polar o-phase of Hf0.5Zr0.5O2 (Pca2₁), film constrained in plane to the (011) net of the polar phase, biaxially strained by +2%, own lowest-energy orientation, alloy modeled by one Hf16Zr16O64 SQS; LDA (remark: not checked against measurements); relative energy with respect to the ferroelectric Pca2_1 film: 0.0 meV per formula unit
monoclinic HfO2, space group P21/c, doped with yttrium (12.5% of cation sites) and containing 3.12% compensating oxygen vacancies, film constrained in plane to the (001) net of the polar phase, biaxially strained by +2%, own lowest-energy orientation, alloy modeled by one Hf28Y4O62 SQS; r2SCAN+rVV10 (remark: not checked against measurements); relative energy with respect to the ferroelectric Pca2_1 film: -50.5 meV per formula unit
HfO2 (polar orthorhombic, No. 29) doped with La and Ta on 6.25% and 6.25% of the cation sites respectively, film constrained in plane to the (001) net of the polar phase, biaxially strained by 0%, own lowest-energy orientation, alloy modeled by one Hf28La2Ta2O64 SQS; HSE06 on r2SCAN+rVV10 geometries (remark: not checked against measurements); relative energy with respect to the ferroelectric Pca2_1 film: 0.0 meV per formula unit
Sn-doped monoclinic Hf0.5Zr0.5O2 (P21/c) with 6.25% of cation sites substituted, film constrained in plane to the (001) net of the polar phase, biaxially strained by -2%, own lowest-energy orientation, alloy modeled by one Hf15Zr15Sn2O64 SQS; PBEsol (remark: not checked against measurements); relative energy with respect to the ferroelectric Pca2_1 film: -43.1 meV per formula unit
La-doped polar orthorhombic HfO2 (Pca2₁) with La on 6.25% of cation sites and charge-compensating vacancies on 1.56% of O sites, film constrained in plane to the (001) net of the polar phase, biaxially strained by -1%, own lowest-energy orientation, alloy modeled by one Hf30La2O63 SQS; LDA (remark: not checked against measurements); relative energy with respect to the ferroelectric Pca2_1 film: 0.0 meV per formula unit
Sr-doped polar orthorhombic ZrO2 (Pca2₁) with Sr on 6.25% of cation sites and charge-compensating vacancies on 3.12% of O sites, film constrained in plane to the (111) net of the polar phase, biaxially strained by -2%, own lowest-energy orientation, alloy modeled by one Zr30Sr2O62 SQS; r2SCAN+rVV10 (remark: not checked against measurements); relative energy with respect to the ferroelectric Pca2_1 film: 0.0 meV per formula unit
monoclinic Hf0.5Zr0.5O2, space group P21/c, with La on 6.25% and Ta on 6.25% of cation sites, film constrained in plane to the (001) net of the polar phase, biaxially strained by 0%, own lowest-energy orientation, alloy modeled by one Hf14Zr14La2Ta2O64 SQS; r2SCAN+rVV10 (remark: not checked against measurements); relative energy with respect to the ferroelectric Pca2_1 film: -15.1 meV per formula unit
Sr-doped polar orthorhombic Hf0.5Zr0.5O2 (Pca2₁) with Sr on 6.25% of cation sites and charge-compensating vacancies on 3.12% of O sites, film constrained in plane to the (001) net of the polar phase, biaxially strained by -2%, own lowest-energy orientation, alloy modeled by one Hf15Zr15Sr2O62 SQS; LDA (remark: not checked against measurements); relative energy with respect to the ferroelectric Pca2_1 film: -24.1 meV per formula unit
monoclinic HfO2, space group P21/c, doped with gadolinium (6.25% of cation sites) and containing 1.56% compensating oxygen vacancies, film constrained in plane to the (111) net of the polar phase, biaxially strained by -2%, own lowest-energy orientation, alloy modeled by one Hf30Gd2O63 SQS; r2SCAN+rVV10 (remark: not checked against measurements; the monoclinic phase is strongly distorted); relative energy with respect to the ferroelectric Pca2_1 film: 3.5 meV per formula unit
monoclinic Hf0.5Zr0.5O2, space group P21/c, doped with barium (6.25% of cation sites) and containing 3.12% compensating oxygen vacancies, film constrained in plane to the (111) net of the polar phase, biaxially strained by -2%, own lowest-energy orientation, alloy modeled by one Hf15Zr15Ba2O62 SQS; r2SCAN+rVV10 (remark: not checked against measurements); relative energy with respect to the ferroelectric Pca2_1 film: 36.6 meV per formula unit
Ba-doped antipolar orthorhombic Pbca Hf0.5Zr0.5O2 with 3.12% Ba on the cation sites and 1.56% charge-compensating O vacancies on the O sites, film constrained in plane to the (111) net of the polar phase, biaxially strained by +1%, own lowest-energy orientation, alloy modeled by one Zr16Hf15BaO63 SQS; r2SCAN (remark: not checked against measurements); relative energy with respect to the ferroelectric Pca2_1 film: -7.8 meV per formula unit
Nd-doped antipolar orthorhombic Pbca ZrO2 with 6.25% Nd on the cation sites and 1.56% charge-compensating O vacancies on the O sites, film constrained in plane to the (111) net of the polar phase, biaxially strained by 0%, own lowest-energy orientation, alloy modeled by one Zr30Nd2O63 SQS; r2SCAN+rVV10 (remark: not checked against measurements); relative energy with respect to the ferroelectric Pca2_1 film: -7.5 meV per formula unit